Simulation summary

PtInAl (space group I-4m2), neutral Al vacancy, under +3.6% of biaxial strain in the (001) plane, 24-atom cell by PBEsol -> density of states within about 0.4 eV of the Fermi level 0.414 states/eV per atom
SnZrBa2O6 (space group No. 225) by MACE-MPA-0 (machine-learned potential) -> shear modulus (Hill average) 83.54 GPa, Young's modulus (Hill average) 209.2 GPa, elastic constant C11 259.7 GPa, elastic constant C12 81.23 GPa, elastic constant C44 79.96 GPa, Poisson's ratio (Hill average) 0.252
TaMoS3Se (space group P3m1), I substituting for S (site 1 of 3), 1 in 12 by vdW-DF-cx -> density of states within about 0.4 eV of the Fermi level 0.243 states/eV per atom
SnPbSe2Te (space group No. 160), 2D sheet, 3 layers thick by rVV10 -> mean distance to the nearest neighbour 2.930 Å, height between the outermost atoms 26.89 Å, mean spacing of the layers 9.829 Å
Ga2Tl2Se3Te (space group No. 156), magnesium incorporated on the thallium sublattice (next to 3 Te and 1 Tl), 25% Mg substitution by PBE+D3(BJ) -> lattice constant a 3.951 Å, lattice constant c 16.36 Å, mean distance from the doped site to its 4 nearest neighbours 2.764 Å, change in volume per atom -3.129 %
ZrHgS3 (space group No. 167) by MACE-MPA-0 (machine-learned potential) -> bulk modulus 73 GPa
WTa (space group No. 65), (100) surface plane, thickness t = 9.7 Å by PBEsol -> work function 3.35 eV
VTiSi4 (space group No. 13) by r2SCAN+rVV10 -> density of states within about 0.4 eV of the Fermi level 0.358 states/eV per atom
CoNi2Si6 (space group C2/m), neutral Si-on-Co antisite, 36-atom cell by WC -> density of states within about 0.4 eV of the Fermi level 0.270 states/eV per atom
B2 MgAu (space group Pm-3m), neutral Au vacancy, 32-atom cell, Mg-rich by PBE+D3 (remark: doubtful: it includes the strain energy of another functional's geometry) -> formation energy 0.26 eV
B1 InN, neutral indium vacancy defect, N-rich limit, 32-atom supercell by SevenNet-l3i5 (machine-learned potential) -> formation energy 3.59 eV
BiMn (space group No. 194), (11-20) surface plane, thickness t = 8.6 Å by PBE -> density of states within about 0.4 eV of the Fermi level 0.609 states/eV per atom, spin polarisation near the Fermi level -9.32 %, largest spin moment on one atom 3.626 μB
columbite-type SnO2, (001) surface plane, thickness t = 10.5 Å by PBEsol -> electron affinity 6.67 eV; vs observed: SnO2 (P42/mnm): electron affinity = 4.9 eV
AlGaSc2N4 (space group No. 123), (110) surface plane, thickness t = 4.3 Å by PBEsol -> calculated band gap 0.46 eV
Au2K2GeSe4 (space group No. 70), (001) surface plane, thickness t = 11.8 Å by WC -> ionization energy 4.74 eV
Zn3Cd2S4Se (space group No. 160) by PBE (remark: without LO-TO splitting) -> highest zone-center phonon frequency 318 cm-1